DFT results

Q: What does r²SCAN on HSE06 geometries give for the O_N–Zr_Al complex in wurtzite AlN (charge -1, spin 1/2, about Cs symmetry, nucleus: N with 4 Al at 1.89 to 1.92 Å, 3.51 Å from the atom with the most spin, mean of 2 alike)?
A: The quadrupole coupling eQVzz/h of ¹⁴N is 0.24 MHz and the net spin on the atom (in its Voronoi cell) is 0.029 electrons.

Task: estimate the r²SCAN on HSE06 geometries result for Zn on B's site in cubic BN (charge +1, spin 1, about C3v symmetry, nucleus: N with 4 B at 1.55 to 1.57 Å, 2.38 Å from the atom with the most spin, mean of 3 alike).
Answer: quadrupole coupling eQVzz/h of ¹⁴N 0.29 MHz and net spin on the atom (in its Voronoi cell) 0.036 electrons

Task: estimate the r²SCAN on HSE06 geometries result for the Ca_Ga–S_N complex in wurtzite GaN (space group P6_3mc) (charge +1, spin 1/2, about Cs symmetry, nucleus: N with 4 Ga at 1.92 to 1.96 Å, 2.86 Å from the atom with the most spin, mean of 2 alike).
Answer: quadrupole coupling eQVzz/h of ¹⁴N 0.24 MHz and net spin on the atom (in its Voronoi cell) 0.066 electrons